Computed values

When Fm-3m NaF (100) covered by I4/mcm Zr2Si (001) is calculated with r²SCAN+rVV10 with HSE06 band edges (remark: this method failed a lab check: a barrier's change between two metals on one substrate), the n-type SBH is 1.60 eV and the p-type SBH is 7.24 eV.
We ran r²SCAN+rVV10 on Fm-3m KH(100) on Fm-3m RbH(100) and found that its work of separation is 0.140 J/m2, its shortest film–substrate distance is 3.09 Å and its interface dipole (ID) is 0.0597 eV.
We ran PBEsol on MgOSc3 (No. 221) (partner: Mg(0001)) and found that its work of adhesion to Mg(0001) (PBEsol) is 1.97 J/m2 and its wetting ratio Wad/2γ with Mg(0001) (PBEsol) is 1.57.
We ran r²SCAN+rVV10 on Pnnm CaCl2 (010) on Fm-3m PbSe (100) and found that its work of separation is 0.202 J/m2, its shortest film–substrate distance is 3.22 Å and its interface dipole (ID) is 0.459 eV.
When P63/mmc Ti2AlN(0001) on P63mc AlN(10-10) is calculated with r²SCAN+rVV10, the shortest film–substrate distance is 2.02 Å and the interface dipole (ID) is 1.08 eV.
We ran r²SCAN+rVV10 on BL CoTe and found that its interlayer normal stiffness is 42.9 GPa/nm, its shear stiffness is 29.1 GPa/nm and its vertical distance between the layers' facing surface atoms is 3.10 Å.
When Pt(111) on LaGaO3(120) (orthorhombic perovskite structure) is calculated with r²SCAN+rVV10 with HSE06 band edges, the n-type SBH is 2.91 eV.
We ran r²SCAN+rVV10 on monolayer MoSi2N4 on Cu(111) and found that its unrelaxed work of separation W_sep is 0.429 J/m2, its monolayer–substrate separation is 3.18 Å, its work function Φ of the contact is 4.96 eV and its VL shift on addition of the two-dimensional layer is -0.847 eV.
We ran r²SCAN+rVV10 with HSE06 band edges on a film of Fm-3m NaCl (110) on Pbam Bi2Al4O9 (010), coincidence cell 2 and found that its VBO (NaCl relative to Bi2Al4O9) is -1.34 eV and its CBO (NaCl relative to Bi2Al4O9) is 1.48 eV.
When Sr3Pt on amorphous HfSiO4 is calculated with r2SCAN (remark: a learned potential made the glass), the vacuum work function of the electrode cleaved from the insulator is 2.56 eV.
When Pnma CaZrO3 (001) on Pnma GdScO3 (001) is calculated with r²SCAN+rVV10, the work of separation is 3.25 J/m2 and the shortest film–substrate distance is 2.08 Å.
We ran r²SCAN+rVV10 on P63/mmc TaS2 (0001) on P213 PdGa (111), coincidence cell 2 and found that its work of separation is 1.38 J/m2 and its shortest film–substrate distance is 2.26 Å.
When a film of R-3m Ba3P2O8 (0001) on P-3m1 Ba5Nb4O15 (0001) is calculated with r²SCAN+rVV10 with HSE06 band edges, the VBO (Ba3P2O8 relative to Ba5Nb4O15) is -0.0561 eV and the CBO (Ba3P2O8 relative to Ba5Nb4O15) is 2.90 eV.
When Fd-3m NdPt2(100) on Fm-3m CdF2(110), fit 2 is calculated with r²SCAN+rVV10, the shortest film–substrate distance is 2.27 Å and the interface dipole (ID) is -0.580 eV.
We ran HSE06 on Sr(BF4)2 (P-4n2) and found that its computed lowest direct bandgap is 10.43 eV.
When Fm-3m MgS(100) on Fd-3m La2Hf2O7(110) is calculated with r²SCAN+rVV10 with HSE06 band edges, the VBO (MgS relative to La2Hf2O7) is 1.95 eV and the CBO (MgS relative to La2Hf2O7) is -0.120 eV.